Within r²SCAN+rVV10 with PBEsol's Born charges and ε∞, CaTiO3 (perovskite, 8 f.u. cell, 1 C in place of Ti) (stress-free, space group P1, pseudocubic axes a ≤ b ≤ c, single domain at 0 K and fixed strain) (remark: this method missed its lab check; the cell is polar, so this may be a frozen ferroelectric's response; r2SCAN+rVV10 overestimates undoped CaTiO3's permittivity) is found to have a lowest principal static permittivity of 72.5, a middle principal static permittivity of 86.6 and a highest principal static permittivity of 94.7.
F migration by the interstitial mechanism in Ta2C (P-3m1) (in the slowest direction, along [001]) was studied in r²SCAN + harmonic transition-state theory (remark: not checked against measurements; one saddle of the network is mostly a move of host atoms, with an assumed prefactor), where its log10 of the diffusivity in m²/s (100 °C) equals -76.2, its log10 of the diffusivity in m²/s (400 °C) equals -44.5, its log10 of the diffusivity in m²/s (800 °C) equals -29.8, its activation energy of diffusion (Arrhenius slope at 400 °C) equals 5.26 eV and its log10 of the diffusion prefactor D0 in m²/s (400 °C) equals -5.1.